Computed values

Calculations on zinc-blende AlP (space group F-43m) (+2% biaxial strain in the (001) plane) with RPBE yield an energy relative to the unstrained cell of 6.347 meV/atom and a mean in-plane stress, positive in tension of 2.371 GPa.
With GGA-PBEsol, we obtain for TiMoN (space group I41md) a resistivity from phonons at 300 K (in the basal plane) of 79.76 μΩ cm, a resistivity from phonons at 300 K (along c) of 170.3 μΩ cm, an electron-phonon coupling constant λ of 0.968, an electrons' mean free path at 300 K of 1.563 nm and a lowest optical phonon at the zone centre (negative if imaginary) of 114.0 cm⁻¹.
With vdW-DF-C09, we obtain for zinc-blende indium phosphide a hole mass (harmonic mean over directions) of 0.099 m_e. As measured, InP (F-43m) has a hole mass of 0.64 m_e (density-of-states).
Calculations on scheelite-type lead molybdate with PET-OMAD-S (machine-learned potential) yield an elastic constant C44 of 23.86 GPa, a Poisson's ratio (Hill average) of 0.342, a longitudinal speed of sound in a polycrystal of 3.858 km/s, a transverse speed of sound in a polycrystal of 1.891 km/s and an elastic Debye temperature of 257.9 K. In experiments on it, the C44 is 26.4 GPa (single crystal, 293 K), the Poisson's ratio is 0.348 (298 K, Hill average from single-crystal elastic constants, ultrasonic pulse), the longitudinal speed of sound is 3.7 km/s (scheelite type, single crystal), the transverse speed of sound is 1.876 km/s (298 K, Hill average from single-crystal elastic constants, ultrasonic pulse) and the Debye temperature is 190 K (scheelite, from elastic constants).
Calculations on face-centered cubic gold with GGA-PBEsol yield an electron-phonon coupling constant λ of 0.164 and an electrons' mean free path at 300 K of 36.36 nm. Experimentally, it has an electron–phonon coupling constant of 0.13 (femtosecond pump-probe reflectivity).
With GGA-PBEsol, we obtain for cesium hexachlorogermanate (space group Fm3̄m, No. 225) a shear modulus (Hill average) of 6.26 GPa, a Young's modulus (Hill average) of 15.94 GPa, an elastic constant C11 of 18.02 GPa, an elastic constant C12 of 8.48 GPa and an elastic constant C44 of 7.52 GPa.
Calculations on ordered Ga₀.₅Al₀.₅Sb (space group P4̄m2, No. 115) (biaxial ε∥ = +2.4%, (001) plane) with PBE+D3 yield an energy relative to the unstrained cell of 8.366 meV/atom and a mean in-plane stress, positive in tension of 1.798 GPa.
With GGA-PBEsol, we obtain for ordered K₀.₇₅Li₀.₂₅I (space group Pm3̄m, No. 221) (remark: doubtful: the cell and its end members may not have kept one structure) an energy of mixing from KI and LiI in the Fm-3m structure of 67.40 meV/atom.